Simulation summary

PBEsol on HSE06 geometries run on 4H-SiC (space group P63mc), Fe on Si's site, 4H polytype, charge +1, spin 3/2, on the hexagonal site of Si, about C3v symmetry, nucleus: Si with 4 C at 1.87 to 1.89 Å, 3.13 Å from the atom with the most spin, mean of 3 alike (remark: the ground state is unsure; not a gapped ground state in this method) finished: net spin on the atom (in its Voronoi cell) = 0.026 electrons
r2SCAN on HSE06 geometries run on diamond cubic Si, Cu_{Si}, charge -2, spin 1/2, about Cs symmetry, nucleus: Si with 4 Si at 2.36 to 2.37 Å, 2.37 Å from the atom with the most spin, mean of 2 alike finished: net spin on the atom (in its Voronoi cell) = 0.026 electrons
r2SCAN on HSE06 geometries run on beta-Si3N4 (space group P63/m), N on Si's site, charge +2, spin 1/2, about Cs symmetry, nucleus: Si with 4 N at 1.73 to 1.75 Å, 3.35 Å from the atom with the most spin, mean of 2 alike finished: net spin on the atom (in its Voronoi cell) = 0.000 electrons
DD-PBE0 on HSE06 geometries run on zinc-blende GaP, Gaᵢ, charge +2, spin 1/2, about Td symmetry, nucleus: Ga with 4 P at 2.33 to 2.47 Å and 1 Ga at 2.87 Å, 2.87 Å from the atom with the most spin, mean of 6 alike finished: net spin on the atom (in its Voronoi cell) = 0.016 electrons
DD-PBE0 on HSE06 geometries run on α-quartz SiO₂, As_{Si}-Hᵢ complex, charge -1, spin 1/2, about C1 symmetry, nucleus: Si with 4 O at 1.58 to 1.63 Å, 2.94 Å from the atom with the most spin (remark: this charge is never the stable one) finished: net spin on the atom (in its Voronoi cell) = 0.008 electrons
PBEsol on HSE06 geometries run on HfO2 (space group Pca21), vacancy of Hf, charge -1, spin 1/2, about C1 symmetry, nucleus: Hf with 7 O at 2.08 to 2.29 Å, 2.97 Å from the atom with the most spin (remark: the state is in doubt; the electron may be partly the host's own) finished: net spin on the atom (in its Voronoi cell) = 0.010 electrons
r2SCAN on HSE06 geometries run on sinoite (Si₂N₂O), Cu_{Si}, charge +1, spin 2, about C1 symmetry, nucleus: Si with 1 O at 1.61 Å and 3 N at 1.71 to 1.74 Å, 3.15 Å from the atom with the most spin, mean of 2 alike finished: net spin on the atom (in its Voronoi cell) = 0.000 electrons
HSE06 run on α-Ge, V_{Ge}-V_{Ge} complex, at the measured lattice, charge -3, spin 1/2, about C1 symmetry, nucleus: Ge with 3 Ge at 2.49 to 2.53 Å, 4.29 Å from the atom with the most spin (remark: probably depends on the cell's size; sensitive to the k-mesh) finished: net spin on the atom (in its Voronoi cell) = -0.061 electrons, net s spin on the atom (in its PAW sphere) = -0.017 electrons, net p spin on the atom (in its PAW sphere) = -0.023 electrons